DFT results

At the PET-OMAD-S (machine-learned potential) level, Ge7Si3 (R3m, #160) (remark: without LO-TO splitting) shows a highest zone-center phonon of 465 cm⁻¹. According to PBEsol, RhPt (R-3m, #166) (biaxial ε∥ = +1.6%, (0001) plane) (remark: without LO-TO splitting) has a highest zone-center phonon of 231 cm⁻¹.